Simulation summary

- c-silicon, ruthenium at an interstitial site, charge -1, spin 1/2, about D2d symmetry, nucleus: Si with 4 Si at 2.31 to 2.35 Å, 4.75 Å from the atom with the most spin, mean of 4 alike: PBEsol on HSE06 geometries (remark: the isotropic part lacks core polarization) isotropic hyperfine constant a(²⁹Si) 3.68 MHz, silicon-29 dipolar hyperfine coupling constant (A∥ − A_iso)/2 -0.02 MHz
- 4H-silicon carbide [P63mc, #186], aluminum–vacancy complex (Al_Si–v_C), 4H polytype, charge 0, spin 1/2, on the hexagonal site of C and the quasi-cubic site of Si, about Cs symmetry, nucleus: Si with 3 C at 1.87 to 1.90 Å, 3.22 Å from the atom with the most spin, mean of 2 alike: HSE06 (remark: the isotropic part lacks core polarization) isotropic hyperfine constant a(²⁹Si) -67.7 MHz, silicon-29 dipolar hyperfine coupling constant (A∥ − A_iso)/2 -10.1 MHz
- β-silicon nitride, antisite nitrogen on the silicon sublattice, charge +2, spin 1/2, about Cs symmetry, nucleus: Si with 4 N at 1.72 to 1.73 Å, 1.72 Å from the atom with the most spin, the higher in isotropic coupling's size of 2 such: HSE06 (remark: the isotropic part lacks core polarization) isotropic hyperfine constant a(²⁹Si) 32.3 MHz, silicon-29 dipolar hyperfine coupling constant (A∥ − A_iso)/2 0.53 MHz
- quartz (silicon dioxide) [P3221, #154], nitrogen at an interstitial site, charge -2, spin 1/2, about C1 symmetry, nucleus: Si with 4 O at 1.58 to 1.63 Å, 4.13 Å from the atom with the most spin: DD-PBE0 on HSE06 geometries (remark: this charge is never the stable one; the isotropic part lacks core polarization) isotropic hyperfine constant a(²⁹Si) 1.24 MHz, silicon-29 dipolar hyperfine coupling constant (A∥ − A_iso)/2 -0.15 MHz